Computed values

W (space group Pm-3n), Ir impurity / optB86b-vdW on r2SCAN geometries (remark: the same calculation in r2SCAN missed its lab check on differences between solutes) / equilibrium activation energy for diffusion by the vacancy mechanism, relative to its most stable site: 6.62 eV
C diffusion along the coincidence interface of Rh(111) with Ti(0001), matched at 16:13 surface cells, rotated by 13.9°, Ti strained by 1.6% and 1.6% / GGA-PBEsol (remark: the same calculation in r2SCAN missed its lab check; an idealized interface; metastable, as the host can rebuild around the defect; the defect probably lies lower away from the interface) / ΔE_seg (reference: most stable solute site in bulk Rh, negative = segregation favored): -0.62 eV